We ran SCAN on tetragonal RbO4I (I41/a) (remark: doubtful: it includes the strain energy of another functional's geometry) and found that its formation energy is -0.9 eV/atom.
When a (001)-oriented film of NbGaF6 (about 13 Å thick (on the ordered crystal's own axes), with Br for the outermost F) is calculated with hybrid DFT (HSE06), the theoretical smallest direct gap is 3.687 eV.
We ran DFT (LDA) on CuAgCr2Sn2Se8 (Imm2) (remark: doubtful: it includes the strain energy of another functional's geometry) and found that its energy of mixing from CuCrSnSe4 and AgCrSnSe4 in the Imma structure is 5.966 meV/atom.
When a 2D sheet of trigonal Al2Si2P3Br3 (P31m) (1 layer) is calculated with PET-OMAD-S+D3(BJ) (machine-learned potential), the formation energy is -0.3 eV/atom.
When the orthorhombic NbVN2 (100) surface (Imm2) (7.1 Å film) is calculated with DFT (r2SCAN), the net magnetic moment is 0.2 μB/atom.
When a neutral vacant K site in orthorhombic KH8N3 (C2221) (48-atom cell) is calculated with DFT (r2SCAN), the largest shift of a host atom is 0.598 Å.
When a neutral Pt vacancy in YPt2Zn (P4/mmm) (32-atom cell, from the pure elements) is calculated with DFT (r2SCAN), the formation energy is 1.7 eV.
When a neutral vacant S site (3-fold site) in a sheet of antimony trisulfide (30-atom cell, Sb-rich) is calculated with DFT (PBEsol), the formation energy is 1.0 eV.
We ran r2SCAN+D3(BJ) on monoclinic Ga4TeS3 (Cm) and found that its theoretical band gap is 1.6 eV.
When a neutral In-on-Bi antisite in InBi (I4/m) (24-atom cell) is calculated with hybrid DFT (HSE06), the density of states within about 0.4 eV of the Fermi level is 0.471 states/eV per atom.
We ran r2SCAN+rVV10 on a neutral vacant Co site in tetragonal Ta4IrCo (P4/mcc) (24-atom cell, from the pure elements) and found that its formation energy is 2.9 eV.
When trigonal Ga4Al4TeSe3S4 (P3m1) is calculated with MS-PBEl, the theoretical band gap is 1.8 eV.